* CrTiCN (Cm), at 1.5 GPa: PBEsol length of lattice vector a 5.055 Å, b-axis lattice constant 2.986 Å, lattice constant c 5.034 Å, mass density 5.855 g cm⁻³, mean NN distance 2.048 Å, shortest C nearest-neighbour distance 2.016 Å